At the DFT-r2SCAN level, a Pt2Hf(110) slab (I4/mmm) (12.1 Å film) shows a work function Φ of 4.42 eV. At the DFT-r2SCAN level, a Ga2Zr(010) slab (Cmmm) (19.2 Å film) shows a work function Φ of 3.95 eV.